Within r2SCAN, Ag at the Σ19 (116)[1-10] symmetric tilt grain boundary in bcc Mo (substituting for Mo 0.9 Å from the boundary plane, one solute atom per 0.61 nm²) (remark: this method missed its lab check) is found to have a segregation energy relative to a substitutional site in bulk Mo (negative = favorable segregation) of -0.68 eV.